- pristine monoclinic HfO2(001), surface Hf atom (bonded to 4 O and 3 H, and to B of the adsorbate; 0.8 Å below the adsorbate-free surface's top heavy atom) beside reacted B2H6 (split into BH2 (on Hf and O) and BH4 (on Hf)), coverage = 0.95/nm2: r2SCAN ΔSCF on r2SCAN+rVV10 geometries (remark: its lab check passed, but had no case like this; the surface is metastable, as it has a lower form; its calibration, in a metal, may not carry over; other products may be lower; less sure for a transition metal in a compound) Hf 4f7/2 core-level binding energy (CLBE, from the surface's pre-adsorption vacuum level, aligned to one measured peak) 21.97 eV